Simulation summary

rutile GeO2 (P42/mnm), Mo on Ge's site, net spin 0 μB at charge +2 and 1 μB at charge +1 by HISS (remark: such values missed their lab check) -> relaxation energy (charge +2, from the geometry of charge +1) 0.97 eV, Huang Rhys factor (charge +2, from the geometry of charge +1) 23, effective phonon energy (charge +2, along the +2/+1 configuration coordinate) 33 meV, relaxation energy (charge +1, from the geometry of charge +2) 1.22 eV, Huang Rhys factor (charge +1, from the geometry of charge +2) 29, effective phonon energy (charge +1, along the +2/+1 configuration coordinate) 35 meV
4H-SiC (P63mc), As on Si's site next to Cl on C's site, on the hexagonal site of C and the hexagonal site of Si, net spin 0 μB at charge 0 and 1 μB at charge -1 by r2SCAN (remark: a lower electronic state was found; depends on the cell's size; one charge would lose its carrier to a band; such values missed their lab check) -> relaxation energy (charge 0, from the geometry of charge -1) 0.57 eV, Huang Rhys factor (charge 0, from the geometry of charge -1) 10, effective phonon energy (charge 0, along the 0/-1 configuration coordinate) 52 meV, relaxation energy (charge -1, from the geometry of charge 0) 0.42 eV, Huang Rhys factor (charge -1, from the geometry of charge 0) 8.0, effective phonon energy (charge -1, along the 0/-1 configuration coordinate) 45 meV
cubic scandium sesquioxide (Ia-3, cubic), V<sub>Sc</sub> center, 6-fold O-coordinated Sc site, mean distance 2.12 Å, total magnetic moment 1 μB for q = -2 and 0 μB for q = -3 by HISS (remark: one charge is never the lowest (negative U); such values missed their lab check) -> relaxation energy (charge -2, from the geometry of charge -3) 1.43 eV, Huang Rhys factor (charge -2, from the geometry of charge -3) 27, effective phonon energy (charge -2, along the -2/-3 configuration coordinate) 48 meV, relaxation energy (charge -3, from the geometry of charge -2) 1.50 eV, Huang Rhys factor (charge -3, from the geometry of charge -2) 26, effective phonon energy (charge -3, along the -2/-3 configuration coordinate) 53 meV
wurtzite aluminium nitride (P6<sub>3</sub>mc, hexagonal), Zn<sub>Al</sub>–H<sub>i</sub>, total magnetic moment 1 μB for q = -1 and 0 μB for q = -2 by r2SCAN (remark: one charge is never the lowest (negative U); the pair isn't bound at some charges; such values missed their lab check) -> relaxation energy (charge -1, from the geometry of charge -2) 1.10 eV, Huang Rhys factor (charge -1, from the geometry of charge -2) 17, effective phonon energy (charge -1, along the -1/-2 configuration coordinate) 59 meV, relaxation energy (charge -2, from the geometry of charge -1) 1.44 eV, Huang Rhys factor (charge -2, from the geometry of charge -1) 19, effective phonon energy (charge -2, along the -1/-2 configuration coordinate) 72 meV
alpha-Al2O3 (R-3c), Te on O's site, net spin 0 μB at charge +6 and 1 μB at charge +5 by DD-r2SCAN (remark: it has rearranged away from the named sites; the same atoms are lower as another defect; an unsure charge correction; such values missed their lab check) -> relaxation energy (charge +6, from the geometry of charge +5) 1.72 eV, Huang Rhys factor (charge +6, from the geometry of charge +5) 43, effective phonon energy (charge +6, along the +6/+5 configuration coordinate) 33 meV, relaxation energy (charge +5, from the geometry of charge +6) 2.40 eV, Huang Rhys factor (charge +5, from the geometry of charge +6) 79, effective phonon energy (charge +5, along the +6/+5 configuration coordinate) 27 meV
diamond cubic Si (Fd-3m), Al on Si's site next to N on Si's site, net spin 0 μB at charge 0 and 1 μB at charge -1 by DD-r2SCAN (remark: such values missed their lab check) -> relaxation energy (charge 0, from the geometry of charge -1) 0.68 eV, Huang Rhys factor (charge 0, from the geometry of charge -1) 16, effective phonon energy (charge 0, along the 0/-1 configuration coordinate) 42 meV, relaxation energy (charge -1, from the geometry of charge 0) 0.23 eV, Huang Rhys factor (charge -1, from the geometry of charge 0) 11, effective phonon energy (charge -1, along the 0/-1 configuration coordinate) 20 meV
ordered Hf<sub>0.5</sub>Zr<sub>0.5</sub>O<sub>2</sub> (Pc, monoclinic), Ti<sub>Hf</sub> center, total magnetic moment 2 μB for q = +2 and 1 μB for q = +1 by r2SCAN (remark: the same atoms are lower as another defect; one charge would lose its carrier to a band; from an extrapolated curve; such values missed their lab check) -> relaxation energy (charge +2, from the geometry of charge +1) 0.84 eV, Huang Rhys factor (charge +2, from the geometry of charge +1) 23
zinc-blende ZnSe (F-43m), Pb on Zn's site, net spin 0 μB at charge +2 and 1 μB at charge +1 by HSE06 (remark: such values missed their lab check) -> relaxation energy (charge +2, from the geometry of charge +1) 0.36 eV, Huang Rhys factor (charge +2, from the geometry of charge +1) 17, effective phonon energy (charge +2, along the +2/+1 configuration coordinate) 20 meV, relaxation energy (charge +1, from the geometry of charge +2) 0.42 eV, Huang Rhys factor (charge +1, from the geometry of charge +2) 20, effective phonon energy (charge +1, along the +2/+1 configuration coordinate) 20 meV
monoclinic zirconium(IV) oxide, Mn<sub>Zr</sub> center, total magnetic moment 3 μB for q = 0 and 4 μB for q = -1 by HISS (remark: such values missed their lab check) -> relaxation energy (charge 0, from the geometry of charge -1) 1.33 eV, Huang Rhys factor (charge 0, from the geometry of charge -1) 28, effective phonon energy (charge 0, along the 0/-1 configuration coordinate) 43 meV, relaxation energy (charge -1, from the geometry of charge 0) 1.52 eV, Huang Rhys factor (charge -1, from the geometry of charge 0) 34, effective phonon energy (charge -1, along the 0/-1 configuration coordinate) 41 meV
diamond (carbon), Sc<sub>C</sub> center, total magnetic moment 0 μB for q = +1 and 1 μB for q = 0 by r2SCAN (remark: the spin is unsure; may be a broken-symmetry spin state; such values missed their lab check) -> relaxation energy (charge +1, from the geometry of charge 0) 0.13 eV, Huang Rhys factor (charge +1, from the geometry of charge 0) 4.3, effective phonon energy (charge +1, along the +1/0 configuration coordinate) 31 meV, relaxation energy (charge 0, from the geometry of charge +1) 0.14 eV, Huang Rhys factor (charge 0, from the geometry of charge +1) 4.7, effective phonon energy (charge 0, along the +1/0 configuration coordinate) 30 meV
zinc-blende gallium monoarsenide (F-43m, cubic), F<sub>As</sub> center, total magnetic moment 1 μB for q = +1 and 0 μB for q = 0 by HISS (remark: one charge is never the lowest (negative U); it has rearranged away from the named sites; such values missed their lab check) -> relaxation energy (charge 0, from the geometry of charge +1) 0.84 eV
bixbyite diindium trioxide (Ia-3, cubic), V<sub>In</sub>–F<sub>i</sub>, 6-fold O-coordinated In site, mean distance 2.19 Å, total magnetic moment 2 μB for q = 0 and 1 μB for q = -1 by DD-r2SCAN (remark: the same atoms are lower as another defect; one charge is never the lowest (negative U); from an extrapolated curve; such values missed their lab check) -> relaxation energy (charge -1, from the geometry of charge 0) 1.77 eV, Huang Rhys factor (charge -1, from the geometry of charge 0) 50
baddeleyite-type hafnium(IV) oxide, C<sub>O</sub>–V<sub>O</sub>, on O bonded to 4 Hf at 2.20 Å on average and O bonded to 3 Hf at 2.08 Å on average, magnetization 1 μB per cell at charge +1 and 0 μB per cell at charge 0 by r2SCAN (remark: one charge is never the lowest (negative U); such values missed their lab check) -> relaxation energy (charge +1, from the geometry of charge 0) 0.93 eV, Huang Rhys factor (charge +1, from the geometry of charge 0) 29, effective phonon energy (charge +1, along the +1/0 configuration coordinate) 25 meV, relaxation energy (charge 0, from the geometry of charge +1) 0.99 eV, Huang Rhys factor (charge 0, from the geometry of charge +1) 30, effective phonon energy (charge 0, along the +1/0 configuration coordinate) 27 meV
cubic boron nitride, C<sub>N</sub> center, total magnetic moment 1 μB for q = 0 and 0 μB for q = -1 by r2SCAN (remark: from an extrapolated curve; such values missed their lab check) -> relaxation energy (charge 0, from the geometry of charge -1) 0.45 eV, Huang Rhys factor (charge 0, from the geometry of charge -1) 4.1
β-trisilicon tetranitride, P<sub>Si</sub>–P<sub>Si</sub>, total magnetic moment 1 μB for q = -1 and 0 μB for q = -2 by HSE06 (remark: it has rearranged away from the named sites; one charge is never the lowest (negative U); such values missed their lab check) -> relaxation energy (charge -1, from the geometry of charge -2) 1.33 eV, Huang Rhys factor (charge -1, from the geometry of charge -2) 27, effective phonon energy (charge -1, along the -1/-2 configuration coordinate) 45 meV, relaxation energy (charge -2, from the geometry of charge -1) 1.29 eV, Huang Rhys factor (charge -2, from the geometry of charge -1) 22, effective phonon energy (charge -2, along the -1/-2 configuration coordinate) 52 meV
indium gallium zinc oxide (P2/m, monoclinic), Hf<sub>In</sub>–V<sub>Ga</sub>, cations ordered, In site, first shell of 6 O with mean distance 2.19 Å, m<sub>tot</sub> = 1 μB at q = -1 and 0 μB at q = -2 by r2SCAN (remark: such values missed their lab check) -> relaxation energy (charge -1, from the geometry of charge -2) 0.43 eV, Huang Rhys factor (charge -1, from the geometry of charge -2) 12, effective phonon energy (charge -1, along the -1/-2 configuration coordinate) 20 meV, relaxation energy (charge -2, from the geometry of charge -1) 0.48 eV, Huang Rhys factor (charge -2, from the geometry of charge -1) 13, effective phonon energy (charge -2, along the -1/-2 configuration coordinate) 23 meV